* gaseous CCl2Br2, name: dibromodichloromethane: PBE0-D3(BJ)//ωB97X-D3(BJ) (remark: not checked against measurements) EA_v 0.51 eV, adiabatic EA 1.57 eV, VDE of the anion 2.90 eV
* 6-layer stack of BN in Ab Bc Ab Bc Ab Bc stacking, stacking notation starts at the bottom, capitals mark anions: LDA (remark: not checked against measurements) lattice parameter fixed to that of the isolated monolayer 2.489 Å, electrostatic potential of the top vacuum region relative to the bottom one 151.3 mV, out-of-plane 2D polarization (positive upward) 1.340 pC/m
* hafnium nitride [Fm$\bar{3}$m], Li diffusion via vacancies, substituting for Hf, as a complex with a vacant Hf site: RPBE on r2SCAN geometries (remark: not checked against measurements; activation energies built on it missed their lab check) E$_{m}$ (3D) 3.39 eV, highest saddle-point energy for solute jumps, relative to the most stable solute–vacancy pair 1.30 eV
* β-gallium oxide, vacant Ga site adjacent to N substituting for O (VGa–NO), charge -1, spin 1/2, on the Ga site with 4 O at a mean 1.84 Å and the O site with 3 Ga at a mean 1.87 Å, about C1 symmetry, nucleus: Ga with 6 O at 1.93 to 2.05 Å, 2.9 Å from the atom with the most spin: r2SCAN on HSE06 geometries (remark: this charge is never the stable one) e²qQ/h for ⁶⁹Ga -6.84 MHz, spin-up minus spin-down electron count in the atom's Voronoi cell 0.004 electrons
* polar orthorhombic Hf$_{0.5}$Zr$_{0.5}$O$_{2}$ whose cation sites are 6.25% La and 6.25% Y, with 3.12% of the O sites vacant to compensate, zero pressure, single Hf$_{14}$Zr$_{14}$La$_{2}$Y$_{2}$O$_{62}$ SQS realization, uniform (no nucleation or domain walls) switching via Pbcm with through-plane O displacement past the cations: HSE06 on r2SCAN+rVV10 geometries (remark: not checked against measurements) energy barrier for polarization reversal 182.6 meV per formula unit
* gaseous MoCp, name: (cyclopentadienyl)molybdenum: ωB97X-D3(BJ) stockholder (Hirshfeld) charge on Mo 0.26 e, Hirshfeld charge of the cyclopentadienyl ligand -0.26 e, Hirshfeld atomic spin population of molybdenum 4.59, Hirshfeld α − β electron population of the cyclopentadienyl ligand 0.40
* CH$_{2}$CCHC adsorbed on O-precovered Ir(111) with 3.9 O atoms per nm², 1.03 nm² of surface per periodic cell: r2SCAN+rVV10//rev-vdW-DF2 (remark: the same calculation in rev-vdW-DF2 missed its lab check on clean surfaces) formation energy relative to CH$_{4}$(g) and H$_{2}$(g) 4.38 eV, adsorption energy penalty vs. the clean surface (positive = weaker binding) 0.56 eV
* amorphous In-Ga-Zn oxide (In:Ga:Zn = 4:1:1), O atom (bonded to 3 In and 1 Zn; 3.18 Å from the defect) at an O vacancy holding one H (charge +1; as H on metal; the missing O was bonded to 4 In; nearest metals In at 2.0 Å, In at 2.3 Å, In at 2.6 Å, In at 2.6 Å and In at 3.5 Å): LAK on r2SCAN geometries (remark: such values missed their lab check; a learned potential made the glass) ¹⁷O quadrupole coupling constant (C_Q) 1.52 MHz